Simulation summary

We ran r2SCAN+rVV10 on an N atom (bonded to C and W, and to Ta of the surface) of intact adsorbed W(NtBu)2(NMe2)2 on clean, distorted cubic TaN(100) surface (0.65 nm⁻² coverage) (remark: the thin slab distorts; the surface is metastable, as it has a lower form; at best metastable, as a reacted form is lower; a bond of the surface opens) and found that its nitrogen–carbon bond length is 1.49 angstrom, its nitrogen–tungsten bond length is 1.91 angstrom, its length of the N-Ta bond to the substrate is 2.15 angstrom and its height above the topmost non-hydrogen atom of the adsorbate-free surface is 1.7 angstrom.
We ran r2SCAN+rVV10 on an N atom (bonded to 2 C and Ta, and to W of the surface; one of 3 alike) of intact adsorbed Ta(NMe2)5 on clean W(110) (0.88 nm⁻² coverage) (remark: partly dissociated, with a bond stretched by over 18%; at best metastable, as a reacted form is lower) and found that its nitrogen–carbon bond length is 1.46 angstrom, its nitrogen–tantalum bond length is 2.17 angstrom, its length of the N-W bond to the substrate is 2.30 angstrom and its height above the topmost non-hydrogen atom of the adsorbate-free surface is 2.4 angstrom.
We ran r2SCAN+rVV10 on an N atom (in C2H6N; bonded to 2 C, and to Ga of the surface) of the adsorbed product of the step Hf(NMe2)3* → Hf(NMe2)2* + NMe2* (earlier: Hf(NMe2)4 dissociates at its bond to NMe2) on bare amorphous InGaZnO4 (coverage 0.86 per nm²) (remark: one small patch, and a learned potential made the glass; the product may have lower forms) and found that its nitrogen–carbon bond length is 1.45 angstrom, its length of the N-Ga bond to the substrate is 1.85 angstrom and its height above the topmost non-hydrogen atom of the adsorbate-free surface is 0.7 angstrom.
When an N atom (bonded to 3 C, and to Si of the surface) of intact adsorbed NMe3 on a-SiO₂ with F coverage of 4.1 nm⁻² (0.69 nm⁻² coverage) is calculated with r2SCAN+rVV10 (remark: one small patch, and a learned potential made the glass; the surface is metastable, as it has a lower form), the nitrogen–carbon bond length is 1.48 angstrom, the length of the N-Si bond to the substrate is 2.16 angstrom and the height above the topmost non-hydrogen atom of the adsorbate-free surface is 1.2 angstrom.
When an N atom (in C2H6N; bonded to 2 C, and to Al of the surface) of reacted Sn(NMe2)4 (split into C6H18N3Sn (on Al) and C2H6N (on Al)) on clean Al(111) (0.91 nm⁻² coverage) is calculated with r2SCAN+rVV10 (remark: other products may be lower), the nitrogen–carbon bond length is 1.45 angstrom, the length of the N-Al bond to the substrate is 1.84 angstrom and the height above the topmost non-hydrogen atom of the adsorbate-free surface is 2.5 angstrom.
When an N atom (bonded to 2 C and Hf, and to Si of the surface) of intact adsorbed HfCp(NMe2)3 on bare Si0.5Ge0.5(100), with buckled dimers (p(2×2)) (coverage 0.82 per nm²) is calculated with r2SCAN+rVV10 (remark: one random arrangement of the alloy; partly dissociated, with a bond stretched by over 18%; at best metastable, as a reacted form is lower), the nitrogen–carbon bond length is 1.49 angstrom, the nitrogen–hafnium bond length is 2.45 angstrom, the length of the N-Si bond to the substrate is 1.87 angstrom and the height above the topmost non-hydrogen atom of the adsorbate-free surface is 1.2 angstrom.